Calculated properties

At the MVS level, monoclinic Zn2GeAs3 in Cm (keeping the Zn2SnAs3 lattice) shows a N(E) within ~0.2 eV of EF of 0.464 states/eV per atom.
At the PBEsol level, SrPbSn2O6 in I-42m (+1.5% biaxial strain in the (100) plane) shows an atomic volume of 14 Å^3/atom.
At the MS-B86bl level, cubic HfCo2Sn in Pm-3m (remark: doubtful) shows a total magnetic moment per atom of 0.5 Bohr magnetons per atom. Experiment gives HfCo2Sn (L2_1, Fm-3m) a saturation moment per atom of 0.388 μB.
According to HSE06, tetragonal Mn2SnSe4 in I-42m has a total magnetic moment per atom of 0.0 Bohr magnetons per atom.
According to HSE06, beta-molybdenum disilicide (remark: doubtful: two programs disagree under PBEsol) has a k at 589 nm of 1.263.
At the rSCAN level, trigonal Ga3NP2 in P3m1 shows an atomic volume of 17 Å^3/atom.
According to HSEsol, monoclinic Ti5Co2 in C2/c (15 GPa) has an atomic volume of 14 Å^3/atom.
At the MACE-MPA-0 (machine-learned potential) level, trigonal Cd2Mg2SeTe3 in P3m1 shows a formation energy per atom of -0.7 eV atom⁻¹.